Calculated properties

Q: What does DFT-LDA give for La3IrO7 (space group Cmcm, no. 63)?
A: The calculated E_gap is 0.00 eV.